Simulation summary

When the etch step (*N)2(*NH)SiH + H2O(g) → (*N)2(*NH)Si(OH) + H2(g) (H2O replacing H) on Si-H/NH-terminated β-Si3N4(0001) at 6.0 and 6.0 nm⁻² respectively (1.50 nm² cell) is calculated with transition-state theory on HSE06-D3(BJ)//r²SCAN+rVV10 with a ωB97M-V cluster correction (remark: r2SCAN+rVV10 missed its lab check on barriers), the log10(r/s⁻¹) for barrier crossing per vacant site from the gas at 1 Torr and 25 °C is -21.9, the log10(r/s⁻¹) for barrier crossing per vacant site from the gas at 1 Torr and 250 °C is -12.0, the log10(r/s⁻¹) for barrier crossing per vacant site from the gas at 1 Torr and 600 °C is -6.6, the base-10 logarithm of the first-order rate constant in s⁻¹ for reaction of the adsorbed reactant at 25 °C is -17.1, the base-10 logarithm of the first-order rate constant in s⁻¹ for reaction of the adsorbed reactant at 250 °C is -5.0 and the base-10 logarithm of the first-order rate constant in s⁻¹ for reaction of the adsorbed reactant at 600 °C is 1.4.

We ran transition-state theory on rev-vdW-DF2//r²SCAN+rVV10 on the etch step (*O)SiF3 + CH3F(g) → *OCH3 + SiF4(g) (CH3F breaking the last Si-O back bond; once the site has reacted with 2 HF) on amorphous SiO2 with 4.1 F per nm² (at the Si that starts bonded to F at 1.56, F at 1.57, F at 1.57 and O at 1.60 Å, whose 1.60 Å bond breaks, 1.45 nm² cell) (remark: r2SCAN+rVV10 missed its lab check on barriers; one patch of a glass that a learned potential made; one site of one small amorphous model; the surface is metastable, as it has a lower form) and found that its log10(r/s⁻¹) for barrier crossing per vacant site from the gas at 1 Torr and 25 °C is -39.8, its log10(r/s⁻¹) for barrier crossing per vacant site from the gas at 1 Torr and 250 °C is -22.4, its log10(r/s⁻¹) for barrier crossing per vacant site from the gas at 1 Torr and 600 °C is -12.9, its base-10 logarithm of the first-order rate constant in s⁻¹ for reaction of the adsorbed reactant at 25 °C is -35.3, its base-10 logarithm of the first-order rate constant in s⁻¹ for reaction of the adsorbed reactant at 250 °C is -15.9 and its base-10 logarithm of the first-order rate constant in s⁻¹ for reaction of the adsorbed reactant at 600 °C is -5.4.

We ran transition-state theory on r²SCAN+rVV10 on the reaction GaCl3(g) → GaCl2* + Cl* (dissociative adsorption) at two atoms of one trimer (bare As and bare As) on clean InAs(111)B-(2×2) surface (1.92 nm² cell) (remark: this method missed its lab check on barriers) and found that its log10(rate/s⁻¹) per free site from the gas at 1 Torr, 400 °C is -1.6, its log10(rate/s⁻¹) per free site from the gas at 1 Torr, 550 °C is -0.9, its log10(rate/s⁻¹) per free site from the gas at 1 Torr, 700 °C is -0.4, its log₁₀ of the first-order rate constant for reaction from the adsorbed state, in s⁻¹, at 400 °C is 2.5, its log₁₀ of the first-order rate constant for reaction from the adsorbed state, in s⁻¹, at 550 °C is 4.4 and its log₁₀ of the first-order rate constant for reaction from the adsorbed state, in s⁻¹, at 700 °C is 5.7.

When the reaction SiCl2(g) + H* → SiHCl2* (insertion in a surface bond) at a surface Ge atom on (111) face of germanium capped with hydrogen atoms (1.25 nm² cell) is calculated with transition-state theory on HSE06-D3(BJ)//r²SCAN+rVV10 (remark: not checked against measurements), the log10(rate/s⁻¹) per free site from the gas at 1 Torr, 300 °C is 2.3, the log10(rate/s⁻¹) per free site from the gas at 1 Torr, 400 °C is 2.2, the log10(rate/s⁻¹) per free site from the gas at 1 Torr, 500 °C is 2.1, the log₁₀ of the first-order rate constant for reaction from the adsorbed state, in s⁻¹, at 300 °C is 7.8, the log₁₀ of the first-order rate constant for reaction from the adsorbed state, in s⁻¹, at 400 °C is 8.5 and the log₁₀ of the first-order rate constant for reaction from the adsorbed state, in s⁻¹, at 500 °C is 9.0.

When the reaction SiH2(g) + CH3* → CH2(SiH3)* (insertion in a surface bond) at a surface Si atom on 2×1-reconstructed 3C-SiC(001) surface, otherwise fully H-terminated (a neighbouring Si bears H, 1.52 nm² cell) is calculated with transition-state theory on RPBE//r²SCAN+rVV10 (remark: not checked against measurements; a structure isn't fully relaxed), the log10(rate/s⁻¹) per free site from the gas at 1 Torr, 1100 °C is -0.1, the log10(rate/s⁻¹) per free site from the gas at 1 Torr, 1350 °C is 0.4 and the log10(rate/s⁻¹) per free site from the gas at 1 Torr, 1600 °C is 0.8.

We ran transition-state theory on HSE06-D3(BJ)//r²SCAN+rVV10 with a ωB97M-V cluster correction on the etch step (*Si)2(*SiH)Si(OCH3) + HCl(g) → (*Si)2SiCl(OCH3) + *SiH2 (HCl breaking the Si-Si dimer bond) on Si(100)-(2×1):H with one H per dimer atom (1.18 nm² cell) (remark: r2SCAN+rVV10 missed its lab check on barriers) and found that its log10(r/s⁻¹) for barrier crossing per vacant site from the gas at 1 Torr and 25 °C is -16.8, its log10(r/s⁻¹) for barrier crossing per vacant site from the gas at 1 Torr and 250 °C is -8.3, its log10(r/s⁻¹) for barrier crossing per vacant site from the gas at 1 Torr and 600 °C is -3.6, its base-10 logarithm of the first-order rate constant in s⁻¹ for reaction of the adsorbed reactant at 25 °C is -11.9, its base-10 logarithm of the first-order rate constant in s⁻¹ for reaction of the adsorbed reactant at 250 °C is -1.4 and its base-10 logarithm of the first-order rate constant in s⁻¹ for reaction of the adsorbed reactant at 600 °C is 4.2.

We ran transition-state theory on r²SCAN+rVV10 on the reaction N-AlMe(OiPr)* + NH2 → N-Al(NH2)(OiPr)* + Me (ligand's substitution by a radical; following N-H* + AlMe2(OiPr) → N-AlMe(OiPr)* + CH4; the grafted Al is bonded to one N and one NH2 of the surface) on AlN(10-10) surface with every top-layer Al capped by one NH2 and every top-layer N capped by one H (0.93 nm² cell) (remark: not checked against measurements) and found that its log10(rate/s⁻¹) per free site from the gas at 1 Torr, 100 °C is -9.5, its log10(rate/s⁻¹) per free site from the gas at 1 Torr, 200 °C is -7.0, its log10(rate/s⁻¹) per free site from the gas at 1 Torr, 300 °C is -5.3, its log10(rate/s⁻¹) per free site from the gas at 1 Torr, 400 °C is -4.1, its log₁₀ of the first-order rate constant for reaction from the adsorbed state, in s⁻¹, at 100 °C is -4.2 and its log₁₀ of the first-order rate constant for reaction from the adsorbed state, in s⁻¹, at 200 °C is -0.7.

When the ligand transfer F* + SiCl3(CH3) → Cl* + SiFCl2(CH3), which hands Cl to a top Al atom (originally bonded to 4 F and 2 O) on amorphous-phase AlOF (1.39 nm² cell) is calculated with transition-state theory on RPBE//r²SCAN+rVV10 (remark: r2SCAN+rVV10 missed its lab check on barriers; one site of one small amorphous model; the barrier may be largely the molecule's release from another site; the starting site has a lower form), the log10(rate/s⁻¹) per free site, from the gas at 1 Torr and 150 °C is -21.3, the log10(rate/s⁻¹) per free site, from the gas at 1 Torr and 250 °C is -17.1 and the log10(rate/s⁻¹) per free site, from the gas at 1 Torr and 350 °C is -14.3.

When the reaction O-ZrCl3* + H2O → O-ZrCl2(OH)* + HCl (co-reactant's ligand exchange; following O-H* + ZrCl4 → O-ZrCl3* + HCl; the grafted Zr is bonded to one O and two OH of the surface) on hydroxylated α-Al2O3(0001) surface with 15.3 nm⁻² of bridging OH (1.37 nm² cell) is calculated with transition-state theory on RPBE//r²SCAN+rVV10 (remark: r2SCAN+rVV10 missed its lab check on barriers; this method's largest rise lies between other states), the log10(r/s⁻¹) per free site from the gas at 1 Torr and 100 °C is -0.1, the log10(r/s⁻¹) per free site from the gas at 1 Torr and 200 °C is 0.6, the log10(r/s⁻¹) per free site from the gas at 1 Torr and 300 °C is 1.1, the log10(r/s⁻¹) per free site from the gas at 1 Torr and 400 °C is 1.5, the log10 of the first-order rate constant in s⁻¹ for barrier crossing from the adsorbed state at 100 °C is 6.5 and the log10 of the first-order rate constant in s⁻¹ for barrier crossing from the adsorbed state at 200 °C is 8.0.

When the etch step CF3I(g) → CF3 (on 1 O) + I (on 2 Hf), with the surface's O-Hf and Hf-O formed, and O-Hf and Hf-O parted (CF3I breaking its C-I bond) on clean monoclinic HfO2(001) surface (1.06 nm² cell) is calculated with transition-state theory on RPBE//r²SCAN+rVV10 (remark: not checked against measurements; the surface is metastable, as it has a lower form), the log10(rate/s⁻¹) per free site, from the gas at 1 Torr and 25 °C is -35.0, the log10(rate/s⁻¹) per free site, from the gas at 1 Torr and 250 °C is -19.6 and the log10(rate/s⁻¹) per free site, from the gas at 1 Torr and 600 °C is -11.2.

We ran transition-state theory on RPBE//r²SCAN+rVV10 on the ligand transfer F* + AlCl(CH3)2 → CH3* + AlFCl(CH3), which hands CH3 to a top Hf atom (originally bonded to 6 F; already with 2 CH3 in place of as many F) on (100) facet of HfF4 (1.52 nm² cell) (remark: r2SCAN+rVV10 missed its lab check on barriers; a lower path may exist; the barrier may be largely the molecule's release from another site) and found that its log10(rate/s⁻¹) per free site, from the gas at 1 Torr and 250 °C is -24.1 and its log10(rate/s⁻¹) per free site, from the gas at 1 Torr and 350 °C is -20.5.